Calculated properties

[r2SCAN and r2SCAN+rVV10] Br3CdTl (Pnma): ε(0) = 14.1